Calculated properties

KScSe2 (R-3m) was studied in DFT (PBE), where its formation energy equals -1.6 eV atom⁻¹.

Eu<sub>2</sub>PH (R-3m, rhombohedral) was studied in r2SCAN+U, where its E(trivalent) − E(divalent) equals 0.81 eV per ion and its volume contraction on going from the divalent to the trivalent state equals 15.8 %.

NiGeP<sub>2</sub> (Immm, orthorhombic) was studied in DFT (PBE), where its magnetic moment equals 0.0 μ_B/atom.

kagome-staircase nickel orthovanadate was studied in r2SCAN+rVV10, where its magnetic moment equals 0.0 μ_B/atom.

Within r2SCAN+U+rVV10, calcium manganate (CaMnO<sub>3</sub>) (Pnma, orthorhombic) is found to have a ρ<sub>calc</sub> of 4.64 g/cm3 and an energy above the lowest-energy combination of other phases of -2 meV atom⁻¹.

Within DFT (r2SCAN), BaPtTe (P2<sub>1</sub>3, cubic) is found to have a mean atomic volume of 30 A^3/atom.

HfNiBe (Pnma, orthorhombic) was studied in DFT (r2SCAN), where its computed band gap equals 0.0 eV.

Within DFT (r2SCAN), La<sub>2</sub>MnNi<sub>3</sub> (R-3m, rhombohedral) is found to have a mean atomic volume of 17 A^3/atom.

V<sub>3</sub>Mo<sub>2</sub>GaC<sub>4</sub> (P6<sub>3</sub>/mmc, hexagonal) was studied in DFT (r2SCAN), where its shear modulus G equals 172 GPa and its Young's modulus E equals 423 GPa.

Rh<sub>6</sub>IrB<sub>3</sub> (Cmc2<sub>1</sub>, orthorhombic) was studied in DFT (r2SCAN), where its formation energy equals -0.2 eV atom⁻¹.

VWRh<sub>6</sub>B<sub>2</sub> (Fm-3m, cubic) was studied in DFT (r2SCAN), where its mean atomic volume equals 13 A^3/atom.

TaMoSe<sub>4</sub> (P-6m2, hexagonal) was studied in r2SCAN+rVV10, where its mean atomic volume equals 22 A^3/atom.